At the SevenNet-l3i5 (machine-learned potential) level, the (110) surface of Pt4Ni5 [C2/m] (10.0 Å film) shows a surface energy of 2.15 J/m².